PBEsol predicts that ZnPtRhY (space group F$\bar{4}$3m, #216) has an electronic density of states near the Fermi level (within about 0.2 eV) of 0.508 states/eV per atom and a Fermi velocity averaged over the Fermi surface of 4.344 10⁵ m/s. PBEsol+SOC predicts that Sc3MnIn2 (space group P4/mmm) has an electronic density of states near the Fermi level (within about 0.2 eV) of 0.827 states/eV per atom, a largest atomic spin magnetic moment of 0.991 μB and a maximum absolute m$_{orb}$ over all atomic sites of 0.009 μB. rev-vdW-DF2 predicts that AlSc$_{2}$LaN$_{4}$ (space group Pmmm, #47) (in the unit cell of YSc$_{2}$AlN$_{4}$) has an electronic density of states near the Fermi level (within about 0.2 eV) of 0.153 states/eV per atom. MGGAC predicts that InAu$_{2}$Cu (space group P4/mmm, #123) has an electronic density of states near the Fermi level (within about 0.2 eV) of 0.266 states/eV per atom and a Fermi velocity averaged over the Fermi surface of 12.22 10⁵ m/s.